Computed values

hexagonal YGe (P6_3/mmc, No. 194), relaxed from the NiAs structure type / HSE06 (remark: doubtful: it includes the strain energy of another functional's geometry) / formation energy from the elements -0.63 eV atom⁻¹
monoclinic LiMgSc8Ag2Zn4 (P2/m, No. 10) / PET-OMat-S (machine-learned potential) / formation energy from the elements -0.25 eV atom⁻¹
orthorhombic NbMoAuAl5 (Pmm2, No. 25) / PET-OMAD-S (machine-learned potential) / formation energy from the elements -0.36 eV atom⁻¹
Nb2MoS4Se2 (P-6m2) / r2SCAN+rVV10 / formation energy from the elements -1.10 eV atom⁻¹
Si3C2 (I-4m2) / HSE06 (remark: doubtful: it includes the strain energy of another functional's geometry) / formation energy from the elements 0.73 eV atom⁻¹
orthorhombic Ag2CdSnSe3Te (Amm2, No. 38) / PBEsol / formation energy from the elements -0.22 eV atom⁻¹
orthorhombic CaSnBi2O8 (Immm, No. 71) / mBEEF (remark: doubtful: it includes the strain energy of another functional's geometry) / formation energy from the elements -1.51 eV atom⁻¹
orthorhombic Sr4Li3Sn (Pmm2, No. 25) / r2SCAN (remark: doubtful: the cell isn't fully relaxed) / formation energy from the elements -0.22 eV atom⁻¹
orthorhombic SnSTe (Pmna, No. 53) / MACE-MPA-0 (machine-learned potential) (remark: doubtful: it includes the strain energy of another functional's geometry) / formation energy from the elements -0.21 eV atom⁻¹
tetragonal Cs2CoF5 (P4/mmm, No. 123) / r2SCAN / formation energy from the elements -2.66 eV atom⁻¹
tetragonal CuCd2InSe4 (I-42m, No. 121) / PET-OMAD-S+D3(BJ) (machine-learned potential) / formation energy from the elements -0.40 eV atom⁻¹
tetragonal IrNi12Ga3 (P4/mmm, No. 123) / SevenNet-0 (machine-learned potential) / formation energy from the elements -0.22 eV atom⁻¹
monoclinic Ca2SiS4 (calcium thiosilicate) (P2_1/m, No. 11) / r2SCAN / formation energy from the elements -1.73 eV atom⁻¹
rhombohedral Ag2SnCl6 (R-3, No. 148) / r2SCAN+D3(BJ) / formation energy from the elements -0.96 eV atom⁻¹
tetragonal AgCu2AsSe4 (P-42m, No. 111) / AM05 / formation energy from the elements 0.09 eV atom⁻¹
rhombohedral In2SbSe (R-3m, No. 166) / PBEsol / formation energy from the elements -0.22 eV atom⁻¹